DFT results

At the r2SCAN meta-GGA level, the S_{As} defect (next to 4 Ti) in Ba2Ti2Fe2As4O (space group Fmmm) (on 1 of 12 sublattice sites) shows an energy of substitution of -1.11 eV.
According to Stillinger-Weber (force field), ZnCdHg8S4Se6 (space group C222) has a Voigt–Reuss–Hill shear modulus of 22.01 GPa, a VRH Young's modulus of 58.60 GPa, a highest phonon frequency at q = 0 for the cell used in the calculation of 404.2 cm⁻¹, an energy of mixing ΔE_mix (reference states: CdHg4S2Se3 and ZnHg4S2Se3, both in space group I-4m2) of 1.809 meV atom⁻¹, a Poisson's ratio (Voigt–Reuss–Hill average) of 0.331 and a longitudinal wave velocity of the polycrystalline aggregate of 3.403 km/s.
At the OFR2 level, Ta substituting for Ti in Ti2MoSb (space group P4/mmm) (1 in 16) shows a DOS within ~0.4 eV of E_F of 0.677 states/eV per atom.
According to vdW-DF2, a (110)-oriented half-Heusler MgPdSb surface (space group F-43m) (6.6 Å thick film) has a vacuum work function of 4.26 eV.